formula & symmetry & system & theory & mean transverse strain [%] \\
\hline
ZrNbW4Cr2N4 & I4mm & +1.2% uniaxial strain along [001] & r²SCAN & -0.258 \\